Calculated properties

2H-MoS2 (P63/mmc) with P on 2.08% of the S sites (7.7×10²⁰ cm⁻³), bulk layered crystal, periodic array of neutral dopants, at the undoped r2SCAN+rVV10 lattice, no spin-orbit coupling; LAK on r2SCAN+rVV10 geometries (remark: the same calculation in HSE06 missed its lab check); optical m* for p-type carriers: 0.887 mₑ; unscreened plasma frequency: 1.09 eV
the reaction Ru(CH2CHCH2)2(cod)* → Ru(CH2CHCH2)2* + cod* on Ru(0001), cod: 1,5-cyclooctadiene; harmonic transition-state theory on optB88-vdW//rev-vdW-DF2 (remark: the same calculation in rev-vdW-DF2 missed its lab check on barriers; it probably has a faster way to split; only an estimate, as no saddle converged); log₁₀ of the forward rate constant k$_f$ (s⁻¹) at 200 °C: -1.0; log₁₀ of the forward rate constant k$_f$ (s⁻¹) at 300 °C: 1.8; log₁₀ of the forward rate constant k$_f$ (s⁻¹) at 400 °C: 3.7; log10 of the site-normalized backward rate constant in s⁻¹ at unit coverages, 300 °C: -18.6; log10 of the fraction of gas-phase collisions with the surface that lead to reaction at 300 °C: -2.5